Calculated properties

r²SCAN ΔSCF on r²SCAN+rVV10 geometries predicts that a C atom (in C8H24GeO2SbSi2; bonded to 3 H and O; one of 2 alike) of the adsorbed product of the step O-Ge(OMe)3* + Sb(SiMe3)3 → O-Ge(OMe)2(Sb(SiMe3)2)* + SiMe3(OMe) (earlier: Ge(OMe)4 binds at O-H and loses OMe as MeOH) on silanol-terminated SiO2 (α-cristobalite, (101) face) with 4.9 single ≡Si–OH sites per nm² (at a coverage of 0.61/nm²) (remark: its lab check passed, but had no case like this; the product may have lower forms; less sure, as electrons probably drifted into a level that the hole pulls down) has a C 1s BE (vs. E_vac of the adsorbate-free surface, one-point calibration to experiment) of 291.88 eV.

B3LYP-D4/C-PCM gives the first transition state in the aqueous cleavage of the Ge-O bond of GeF3-OSi(OH)3 (a cluster model of a silicate of Ge) by water (3 further explicit waters, in pure water, associative path; at this point: Ge-O forms) a d(Ge–O) for the bond to the leaving group of 1.711 angstrom, an imaginary frequency magnitude of 58 cm^-1, an internuclear distance of the nascent Ge–O bond of 3.352 angstrom and an angle between the forming bond and the leaving-group bond of 77 °.